Within ωB97M-V//ωB97X-D3(BJ), the product complex of the gas-phase ligand exchange TaHI4 + SiH4 → TaH2I3 + SiH3I (singlet) (remark: not checked against measurements) is found to have a H(298 K) − ΣH(free reactants, 298 K) of 27.7 kJ mol⁻¹. Within optB86b-vdW on r2SCAN geometries, K migration by the vacancy mechanism in W [Pm-3n] (on W's site, paired with a vacancy of W) (remark: not checked against measurements) is found to have an energy barrier for migration parallel to [010] of 4.62 eV, an upper-bound activation energy for migration in three dimensions of 5.08 eV, a peak energy of the highest impurity–vacancy exchange step, measured from the most strongly bound impurity–vacancy pair of 4.62 eV and a vacancy–solute binding energy, positive for attraction of 3.03 eV. CH3O adsorbed on Rh(111) already carrying 11.9 F adatoms per square nanometre (1.01 nm² surface supercell) was studied in rev-vdW-DF2, where its total net Bader charge summed over the adsorbate atoms equals -0.17 e, its work function change upon adsorption, ΔΦ equals -0.63 eV and its highest unscaled harmonic adsorbate frequency ω_max equals 3058 cm⁻¹. Within HSE06 ΔSCF on r2SCAN+rVV10 geometries, a C atom (in C8H18N2Ni; bonded to H, N and 2 C; one of 2 alike) of the adsorbed product of the step Si-H* + Ni(iPr-amd)2 → Si-Ni(iPr-amd)* + HiPr-amd (iPr-amd = N,N'-diisopropylacetamidinato) on H-terminated Si(100)-(2×1) (one H per dimer atom) (adsorbed at a surface density of 0.85 × 10¹⁴ per cm²) (remark: its lab check passed, but had no case like this; the product may have lower forms) is found to have a C 1s core ionization energy (relative to the vacuum level of the surface with no adsorbate, calibrated using one experimental peak) of 290.59 eV. Within r2SCAN+rVV10, an Al atom (in AlBr2; bonded to 2 Br, and to 3 O of the surface) of the adsorbed product of the step O-H* + AlBr3 → O-AlBr2* + HBr on hydroxylated α-Al2O3(0001), with 15.3 bridging OH per nm² (coverage 0.73 per nm²) (remark: the product may have lower forms) is found to have a distance from Al to its nearest bonded Br neighbour of 2.46 Å, a length of the longest aluminum–bromine bond of 2.49 Å, a distance from Al to the nearest surface O atom of 1.73 Å, a longest Al–O(surf) bond length of 1.96 Å and a height relative to the topmost heavy atom of the surface before adsorption of 1.0 Å. Within r2SCAN+rVV10, polar Pca2₁ Hf0.5Zr0.5O2 containing Eu on 18.8% of cation sites together with compensating O-site vacancies on 4.69% of O sites (zero pressure, one Hf13Zr13Eu6O61 SQS) (remark: the polar phase is strongly distorted; a more distorted form of the stress-free polar phase is lower) is found to have a mean displacement of the anions along the polar axis from the cubic fluorite positions of 0.228 Å. Within ωB97M-V//ωB97X-D3(BJ), the abstraction reaction Ga(C2H5)3 + Cl → Ga(C2H4)(C2H5)2 + HCl in the gas phase is found to have an enthalpy of reaction at 298 K of -59.1 kJ mol⁻¹, a Gibbs free energy of the products relative to the reactants at 100 °C and 1 bar of -66.9 kJ mol⁻¹, a Gibbs free energy of the products relative to the reactants at 200 °C and 1 bar of -69.7 kJ mol⁻¹, a Gibbs free energy of the products relative to the reactants at 300 °C and 1 bar of -72.8 kJ mol⁻¹ and a Gibbs free energy of the products relative to the reactants at 400 °C and 1 bar of -75.9 kJ mol⁻¹. Within HSE06 hybrid DFT, the Ti–Al complex (Ti_Hf–Al_Hf) in ZrHfO4 [Pc] (polar orthorhombic phase, Hf and Zr in alternate (001) planes, charge -2, spin 1/2, about C1 symmetry, nucleus: Hf with 7 O at 2.01 to 2.32 Å, 3.77 Å from the atom with the most spin) (remark: hardly checked against measurements for such a metal; the isotropic part lacks core polarization) is found to have a hafnium-177 hyperfine interaction tensor eigenvalue closest to zero of 1.52 MHz, a ¹⁷⁷Hf principal hyperfine coupling constant (middle by magnitude) of 1.55 MHz and a ¹⁷⁷Hf principal hyperfine coupling constant (largest in magnitude) of 2.17 MHz. Within DFT-LDA, a sliding vdW homobilayer of GaS (0° twist, initial stacking AbbA BccB, final stacking AbbA CaaC) (under +4% biaxial strain, stacking listed bottom to top, anions in uppercase) (remark: the same calculation in r2SCAN+rVV10 missed its lab check) is found to have a domain wall width w_shear (FK model) of 3.66 nm. a Si dangling bond (backed by two Si and one Ge) with added H near the interface of nitrided SiO2 on Si0.75Ge0.25(110) strained to Si (at a depth of 0.7 Å in the Si0.75Ge0.25 from interface 1) was studied in HISS (remark: one site in one model; shallow levels aren't counted; a lower structure may be missing), where its sole stable charge state within the Si0.75Ge0.25 band gap equals 0.00 e. A Sb dopant on an Al site in luzonite AlGa3As4 (ordered alloy) was studied in DD-RSH-CAM, where its upper limit of the stable charge-state range equals 2 e. Within r2SCAN+rVV10 on rescaled rev-vdW-DF2 geometries, inward oxygen diffusion at CoSi2(111) (Si-terminated) (weakest-bound of 5 O adatoms per supercell (10.1 atoms/nm²), from its preferred subsurface site in the top 2.58 Å to its preferred site 2.58 to 5.16 Å below the surface, others still adsorbed) (remark: not checked against measurements; the thin clean slab is slightly more stable with its upper planes slid; the layer reconstructs the surface, and other reconstructions may be lower; metastable, as a structure with a displaced host atom lies over 1 eV lower; the saddle leads to a state with a displaced host atom; not the effective barrier, as the route passes a lower minimum that would trap the atom) is found to have a transition-state energy relative to the initial state, excluding zero-point energy of 1.04 eV.